First-principles data

LAK on r2SCAN geometries run on rutile GeO₂ (P42/mnm) containing 1.5×10²¹ cm⁻³ substitutional W on Ge sites (4.17% site fraction), periodic array of neutral dopants, at the undoped r2SCAN lattice, site symmetry mmm, no spin-orbit coupling (remark: not checked against measurements; another form is close in energy, and other methods may prefer it) finished: calculated centroid of the lowest majority-spin in-gap impurity band above the VBM = 1.73 eV, calculated bottom of the lowest majority-spin impurity band in the gap, above the valence band edge = 1.71 eV, calculated E_top − E_VBM of the lowest majority-spin in-gap impurity band = 1.74 eV, degree of filling of the lowest majority-spin impurity band in the forbidden gap = 100 %, W contribution to the lowest impurity band within the band gap, majority-spin channel = 78 %, W-neighbor share of the lowest majority-spin in-gap impurity band = 6 %
TASK on r2SCAN+rVV10 geometries run on HfS2 (P-3m1) with V on 11.1% of the Hf sites (1.7×10²¹ cm⁻³), bulk layered crystal, periodic array of neutral dopants, at the undoped r2SCAN+rVV10 lattice, no spin-orbit coupling (remark: not checked against measurements) finished: calculated centroid of the lowest majority-spin in-gap impurity band above the VBM = 0.15 eV, calculated bottom of the lowest majority-spin impurity band in the gap, above the valence band edge = 0.03 eV, calculated E_top − E_VBM of the lowest majority-spin in-gap impurity band = 0.29 eV, degree of filling of the lowest majority-spin impurity band in the forbidden gap = 50 %, V contribution to the lowest impurity band within the band gap, majority-spin channel = 71 %, V-neighbor share of the lowest majority-spin in-gap impurity band = 15 %
r2SCAN run on Pmc21 MgZnO₂ doped with 2.6×10^21 cm^-3 Nb on Zn sites (12.5% substitution), ordered alloy, periodic array of neutral dopants, at the undoped r2SCAN lattice, site symmetry m, no spin-orbit coupling (remark: not checked against measurements; the host is distorted throughout the cell; another form is close in energy, and other methods may prefer it) finished: calculated centroid of the lowest majority-spin in-gap impurity band above the VBM = 2.69 eV, calculated bottom of the lowest majority-spin impurity band in the gap, above the valence band edge = 2.08 eV, calculated E_top − E_VBM of the lowest majority-spin in-gap impurity band = 2.89 eV, degree of filling of the lowest majority-spin impurity band in the forbidden gap = 100 %, Nb contribution to the lowest impurity band within the band gap, majority-spin channel = 5 %, Nb-neighbor share of the lowest majority-spin in-gap impurity band = 2 %